Calculated properties

compound  symmetry  system  functional  remark  result
chlorine-covered α-cristobalite SiO2(101) at 4.9 Cl atoms/nm²  -  etch step (*O)3SiCl + HF(g) + HF(g) → (*O)2SiClF + *OH + HF(g) (HF breaking the Si-O back bond, with a second HF as the proton's relay), lateral cell size: 1.63 nm²  RPBE//r2SCAN+rVV10  not checked against measurements  co-adsorption energy of both molecules before reaction (negative if bound) 0.00 eV; reaction energy (from the separated reactants to the separated products) 1.19 eV; reaction energy (from the separated reactants to the separated products, at the best site found) 0.08 eV; reaction energy (from the separated reactants to the adsorbed products, before desorption) 1.28 eV
the aqueous cleavage of the Zr-O bond of Zr(OH)2F-OZr(OH)3 (a cluster model of ZrO2) by HF with H3O⁺  -  3 further explicit waters, etchant at 1 mol/L, its parts already together, a path on which the metal first binds the new group  LC-ωPBE-D3(BJ)/SMD//B3LYP-D4  this method missed its lab check; the change with temperature is unreliable; the metal has fewer neighbors than in many solids, so may react far more easily than its film; the metal may hold too few waters; ωB97M-V's barriers on metals are below measured ones; forms with a further bridge, which can be much lower, were left out  log10 of the Eyring rate per bond in s⁻¹ (80 °C, 1 mol/L of preassociated etchant) 5.0
an O vacancy with added N near the interface of amorphous Al2O3 on amorphous InGa3Zn2O8  -  5.2 Å into the amorphous Al2O3 from interface 1  r²SCAN  one site in one model; a lower structure may be missing; the defect moves or rebonds away from this site; includes a wider rearrangement of the stack; not checked against measurements  binding energy (positive if bound) relative to a free N atom (Fermi level at the VBM of amorphous InGa3Zn2O8) 3.50 eV
ligand-exchange pathway from SnCl2 + BBr3 to SnBrCl + BBr2Cl in the gas phase  -  -  ωB97M-V//ωB97X-D3(BJ)  not checked against measurements  reaction enthalpy at 298 K -22.5 kJ/mol; Gibbs energy of reaction at 100 °C and 1 bar -27.8 kJ/mol; Gibbs energy of reaction at 200 °C and 1 bar -29.2 kJ/mol; Gibbs energy of reaction at 300 °C and 1 bar -30.5 kJ/mol; Gibbs energy of reaction at 400 °C and 1 bar -31.9 kJ/mol
aluminum nitride (AlN)  -  nearest-neighbor Hf_Al–Zr_Al pair, q = 0, S = 1, approx. Cs point group  DD-PBE0 on HSE06 geometries  the ground state is unsure  net spin on all the Al atoms 0.28 electrons; net spin on all the Hf atoms 0.47 electrons; net spin on all the N atoms 0.49 electrons; net spin on all the Zr atoms 0.76 electrons
GeSe2 (amorphous)  -  reaction Se-Se + HBr → Se-Br + H-Se of one molecule with one Se-Se bond, d(Se–Se) = 2.34 Å for a single typical bond, attacked Se: 1 Se, 1 Ge, leaving Se: 1 Se, 1 Ge, 102° to the bond  PBE0-D3(BJ) on r2SCAN+rVV10 geometries  the same calculation in r2SCAN+rVV10 missed its lab check on reaction energies; a learned potential made the glass; the attacked bond doesn't fully break  reaction energy (from the free gas and the empty glass, negative if favourable) 0.32 eV
monoclinic HfO2  P21/c  Ti on Hf's site next to interstitial N, charge -1, on the O site with 3 Hf at 2.04 to 2.14 Å, atom: N with 1 O at 1.46 Å, 1 Ti at 1.98 Å and 2 Hf at 2.17 to 2.22 Å, part of the defect  PBEsol ΔSCF on r2SCAN geometries  such values missed their lab check  core-level N 1s binding-energy shift (relative to N on O's site at charge -1) 2.21 eV
monoclinic (P21/c) Hf0.5Zr0.5O2 with Pr on 12.5% of the cation sites and compensating vacancies on 3.12% of the O sites  -  stress-free, one quasi-random Hf14Zr14Pr4O62 cell  r2SCAN+rVV10  not checked against measurements; 4f levels left out  calculated band gap (counting any defect levels) 4.11 eV
amorphous InGaZnO4 (cooled at 270 K/ps)  -  O atom (neighbours Zn at 2.07 Å (which has 4 O), In at 2.12 Å (6 O), In at 2.15 Å (6 O), In at 2.17 Å (5 O)), defect-free, quenched sample 5, 1 eV broadening, energy scale calibrated to ZnO's measured peak  r2SCAN with a full core hole  such values missed their lab check; a learned potential made the glass  onset of the O K-edge absorption (where the cross-section reaches 0.25 Mb) 531.80 eV; centroid of the O K-edge absorption (over 528 to 548 eV) 538.32 eV; peak energy of the O K-edge absorption (1st of 3 peaks) 533.7 eV; peak energy of the O K-edge absorption (2nd of 3 peaks) 537.2 eV; peak energy of the O K-edge absorption (3rd of 3 peaks) 539.9 eV
reaction Al(CH3CH(CH2)CH3)3Br* + ZrBr3* → Al(CH3CH(CH2)CH3)2Br* + Zr(CH3CH(CH2)CH3)Br3* on Al-terminated D023-ZrAl3(110)  -  -  r2SCAN+rVV10//rev-vdW-DF2  this method puts whole depositions too far uphill  reaction energy (each species adsorbed separately) -1.06 eV
amorphous Ga2O3  -  O atom (neighbours Ga at 1.83 Å (which has 4 O), Ga at 1.88 Å (5 O), Ga at 2.03 Å (5 O)), defect-free, quenched sample 5, 1 eV broadening, energy scale calibrated to ZnO's measured peak  r2SCAN with half a core hole  such values missed their lab check; a learned potential made the glass  onset of the O K-edge absorption (where the cross-section reaches 0.25 Mb) 533.12 eV; centroid of the O K-edge absorption (over 528 to 548 eV) 539.41 eV; peak energy of the O K-edge absorption (1st of 2 peaks) 535.1 eV; peak energy of the O K-edge absorption (2nd of 2 peaks) 539.7 eV
gaseous Ta(NtBu)(NH2)2  -  name: diamido(tert-butylimido)tantalum  G0W0@ωB97X-D3(BJ)//ωB97X-D3(BJ)  not checked against measurements  binding energy of occupied level 1 (counted from the highest, with levels of like energy grouped) 6.8 eV; binding energy of occupied level 2 (counted from the highest, with levels of like energy grouped) 8.6 eV; binding energy of occupied level 3 (counted from the highest, with levels of like energy grouped) 8.8 eV; binding energy of occupied level 4 (counted from the highest, with levels of like energy grouped) 9.8 eV; binding energy of occupied level 5 (counted from the highest, with levels of like energy grouped) 10.2 eV; binding energy of occupied level 6 (counted from the highest, with levels of like energy grouped) 11.8 eV
sapphire (Al2O3)  -  nearest-neighbor Ge_Al–V_Al pair, most favourable atomic arrangement for each defect charge  r²SCAN  the spin is unsure; not checked against measurements  relaxation volume (charge 0) 3.3 Å³
Si  -  Mg_i defect, charge +1, spin 1/2, about Td symmetry, nucleus: Mg with 10 Si at 2.50 to 2.78 Å, part of the defect and with the most spin  DD-PBE0 on HSE06 geometries  probably depends on the cell's size; sensitive to the k-mesh; the isotropic part lacks core polarization  isotropic ²⁵Mg hyperfine coupling a -91.7 MHz; axial ²⁵Mg hyperfine coupling b (A∥ = a + 2b) 0.00 MHz
reaction Ru(acac)2(CO)2* → Ru(acac)(CO)2* + acac* on Al-terminated RuAl(100) precovered with 1.9 CH3CH(CH2)CH3 per nm²  -  1.61 nm² cell, acac: acetylacetonate  RPBE//rev-vdW-DF2  any barrier to entering the layer is left out; the top lies below the separated reactants or products  energy of the transition state relative to the gas-phase reactant -1.02 eV
reaction MoCp(CO)2(NO)* → Mo(CO)2(NO)* + (Cp)* on Mo(321) precovered with 10.8 O per nm²  -  periodic surface cell of 1.67 square nanometres  optB88-vdW//rev-vdW-DF2  the same calculation in rev-vdW-DF2 missed its lab check on clean surfaces' barriers; the surface itself rearranges; the layer rearranges into a higher form than its reference, and a lower one may exist; only an estimate, as no saddle converged; the clean surface's value is doubtful  energy of the transition state less that on the clean surface, both relative to the gas 4.27 eV